Within DFT-HSE06, tetragonal Al₄Mo₃ in I4/mmm is found to have a calculated band gap E_g of 0.00 eV.
Ba2YZrO6 in C2/m (at 20 GPa) was studied in DFT-PBEsol, where its calculated band gap E_g equals 0.00 eV.
Within B3LYP, tetragonal Fr₂AsOF₅ in I4mm (at a pressure of 6 GPa) is found to have a calculated band gap E_g of 5.31 eV.
Within optB88-vdW, Sc2CoSiGe in C2/m is found to have a calculated band gap E_g of 0.00 eV.
Within DFT-HSE06, trigonal Ga₅AlN₅As in P3m1 (at a pressure of 12 GPa) is found to have a calculated band gap E_g of 0.00 eV.
orthorhombic MoNb in Imm2 was studied in AM05, where its calculated band gap E_g equals 0.00 eV.
tetragonal GaNiZr₄ in P4/mcc (at a pressure of 12 GPa) was studied in DFT-HSE06, where its calculated band gap E_g equals 0.00 eV.
orthorhombic NiMo₃W₂ in Pmmm was studied in DFT-r2SCAN, where its calculated band gap E_g equals 0.00 eV.
triclinic C₁₀H₄Cl₂N₂S in P1̄ was studied in GW (G0W0 from r2SCAN), where its calculated band gap E_g equals 3.54 eV.
C5H5FIN in P21/m (at 4.5 GPa) was studied in r2SCAN+D3(BJ), where its calculated band gap E_g equals 2.01 eV.
GePbC2 in P3m1 was studied in DFT-r2SCAN, where its calculated band gap E_g equals 0.00 eV.
Within DFT-PBEsol, moissanite-6H (silicon carbide) (initial symmetry P63mc) is found to have a calculated band gap E_g of 1.91 eV. When it is measured, the band gap is 3.0 eV (6H, 300 K).